Computed values

Formula	Symmetry	Method	Result
orthorhombic NbLi₃OCl₅	Cmmm, no. 65	r2SCAN+rVV10	frequency of the lowest-lying optical mode -109 1/cm; highest Γ-point phonon frequency including LO–TO splitting 777 1/cm
orthorhombic Ta₃O₇F	Amm2, no. 38	r2SCAN+rVV10	frequency of the lowest-lying optical mode 22 1/cm; highest Γ-point phonon frequency including LO–TO splitting 1029 1/cm
tetragonal ThBeN₂	I4̄2d, no. 122	r2SCAN+rVV10	frequency of the lowest-lying optical mode 117 1/cm; highest Γ-point phonon frequency including LO–TO splitting 717 1/cm; combined spectral width of the hyperbolic regions 214 1/cm
monoclinic InBi₂S₄Cl	C2/m, no. 12	r2SCAN+rVV10	frequency of the lowest-lying optical mode 38 1/cm; highest Γ-point phonon frequency including LO–TO splitting 300 1/cm
orthorhombic lead(II) sulfide	Cmcm, no. 63	r2SCAN+rVV10	frequency of the lowest-lying optical mode 26 1/cm; highest Γ-point phonon frequency including LO–TO splitting 269 1/cm
rhombohedral Ni₂SrLi₂P₂	R3̄m, no. 166	r2SCAN	frequency of the lowest-lying optical mode 90 1/cm; maximum zone-center phonon frequency without the nonanalytic correction 422 1/cm; r.m.s. frequency √⟨ω²⟩ of the vibrational modes 268 1/cm
orthorhombic Zn₂OsC₆N₆	Immm, no. 71	r2SCAN+rVV10	frequency of the lowest-lying optical mode 33 1/cm; highest Γ-point phonon frequency including LO–TO splitting 2249 1/cm; combined spectral width of the hyperbolic regions 232 1/cm; wavenumber of the lowest infrared-active vibration 136 1/cm
hexagonal lanthanum bromide	-	r2SCAN+rVV10	frequency of the lowest-lying optical mode 74 1/cm; highest vibrational frequency 189 1/cm
alpha-TeO2	P41212	r2SCAN+rVV10	frequency of the lowest-lying optical mode 59 1/cm; highest Γ-point phonon frequency including LO–TO splitting 800 1/cm; combined spectral width of the hyperbolic regions 281 1/cm
monoclinic Ti₂ZrS₆	C2/m, no. 12	r2SCAN+rVV10	frequency of the lowest-lying optical mode 70 1/cm; highest Γ-point phonon frequency including LO–TO splitting 384 1/cm
CsLiZnSe2	I-4m2	r2SCAN+rVV10	frequency of the lowest-lying optical mode 63 1/cm; highest Γ-point phonon frequency including LO–TO splitting 393 1/cm; frequency ω for in-phase motion of lithium and its periodic copies 364 1/cm
NaN3	P6/mmm	r2SCAN	frequency of the lowest-lying optical mode 18 1/cm; maximum zone-center phonon frequency without the nonanalytic correction 2136 1/cm; r.m.s. frequency √⟨ω²⟩ of the vibrational modes 733 1/cm
beta-selenium dioxide	Pmc2₁, no. 26	r2SCAN+rVV10	frequency of the lowest-lying optical mode 47 1/cm; highest Γ-point phonon frequency including LO–TO splitting 956 1/cm; combined spectral width of the hyperbolic regions 445 1/cm; wavenumber of the lowest infrared-active vibration 150 1/cm
Lu2AsO4(N3)	P-1	r2SCAN+rVV10	frequency of the lowest-lying optical mode 57 1/cm; highest Γ-point phonon frequency including LO–TO splitting 2293 1/cm; combined spectral width of the hyperbolic regions 543 1/cm; wavenumber of the lowest infrared-active vibration 81 1/cm
trigonal SnPb₂TeSe₂	P3̄m1, no. 164	r2SCAN+rVV10	frequency of the lowest-lying optical mode -16 1/cm; highest Γ-point phonon frequency including LO–TO splitting 145 1/cm
orthorhombic VKTeO₆	Pnma, no. 62	r2SCAN+rVV10	frequency of the lowest-lying optical mode 20 1/cm; highest Γ-point phonon frequency including LO–TO splitting 1016 1/cm; frequency ω for in-phase motion of potassium and its periodic copies 81 1/cm
orthorhombic zirconium tetrabromide	Cmmm, no. 65	r2SCAN+rVV10	frequency of the lowest-lying optical mode 4 1/cm; highest Γ-point phonon frequency including LO–TO splitting 322 1/cm
NbBO4	I41/amd	r2SCAN+rVV10	frequency of the lowest-lying optical mode 143 1/cm; highest Γ-point phonon frequency including LO–TO splitting 1150 1/cm; combined spectral width of the hyperbolic regions 422 1/cm; wavenumber of the lowest infrared-active vibration 314 1/cm
monoclinic sulphur trioxide	P2₁/c, no. 14	r2SCAN+rVV10	frequency of the lowest-lying optical mode 52 1/cm; highest Γ-point phonon frequency including LO–TO splitting 1532 1/cm; combined spectral width of the hyperbolic regions 480 1/cm; wavenumber of the lowest infrared-active vibration 322 1/cm
monoclinic titanium oxysulfate	Cc, no. 9	r2SCAN+D4	frequency of the lowest-lying optical mode 85 1/cm; highest Γ-point phonon frequency including LO–TO splitting 1293 1/cm; combined spectral width of the hyperbolic regions 653 1/cm; wavenumber of the lowest infrared-active vibration 240 1/cm
tetragonal SnHg₂F₆	I4/mmm, no. 139	r2SCAN	frequency of the lowest-lying optical mode -36 1/cm
ScAlSe3	Cmc21	r2SCAN+rVV10	frequency of the lowest-lying optical mode 45 1/cm; highest Γ-point phonon frequency including LO–TO splitting 432 1/cm; combined spectral width of the hyperbolic regions 158 1/cm; wavenumber of the lowest infrared-active vibration 154 1/cm
tetragonal LaLiO₂	P4/nmm, no. 129	r2SCAN+rVV10	frequency of the lowest-lying optical mode 33 1/cm; highest Γ-point phonon frequency including LO–TO splitting 626 1/cm; combined spectral width of the hyperbolic regions 350 1/cm
SrCaS2	R-3m	r2SCAN	frequency of the lowest-lying optical mode 130 1/cm; wavenumber of the lowest infrared-active vibration 192 1/cm; width of the range with a negative dielectric constant within the 30–330 cm⁻¹ window 93 1/cm